crystal, symmetry, case, method, result
(100)-oriented Ni2Co5Fe surface, "I4/mmm, tetragonal", 5.2 Å thin film, MACE-MPA-0 (machine-learned potential), surface energy 2.43 J/m2
(010)-oriented lithium metaplumbate surface, "C2/c, monoclinic", 9.3 Å thin film, MACE-MPA-0 (machine-learned potential), surface energy 1.38 J/m2
Mn2GeBr6, C2/m, "sheet, 2 layers", LDA+U, net magnetic moment 1.11 μB/atom
AlGa2AsP2, "C2, monoclinic", -, PBEsol, formation energy -0.05 eV/atom
PtSc3C, "Imma, orthorhombic", "Pt_Sc[0] (15-fold site), calculated in a cell of 30 atoms", LDA, density of states within about 0.4 eV of the Fermi level 0.726 states/eV per atom
TaMoFe4, P-3m1, "(10-10) surface, 8.1 Å film", PBEsol, work function 4.44 eV
Al4CdP4S, "Cm, monoclinic", -, r2SCAN+D4, onset of strong absorption (10 per μm) 3.686 eV; reflectance at 589 nm 23.69 %; refractive index at 589 nm 2.897; extinction coefficient at 589 nm 0.000; refractive index at 193 nm 1.802; extinction coefficient at 193 nm 2.723
LaRhGa4Si2, P4/mmm, -, PBEsol+DMFT, largest lasting moment of a d shell in the paramagnet 0.000 μB; largest instantaneous moment of a d shell 1.137 μB; mass enhancement of the quasiparticles 1.008
Sc3SeS2, Immm, "(001) surface, 11.1 Å film", PBEsol, density of states within about 0.2 eV of the Fermi level 0.562 states/eV per atom
Sr2PdGa10, I4/mmm, "(101) surface, 12.9 Å film", PBEsol, surface energy 0.93 J/m2
Al3PAs2, "Cmc21, orthorhombic", -, SevenNet-0 (machine-learned potential), lowest optical phonon at the zone centre (negative if imaginary) 90.53 cm⁻¹
(0001)-oriented CdSb2 surface, "P-3m1, trigonal", 5.5 Å thin film, HSE06, computed band gap 0.00 eV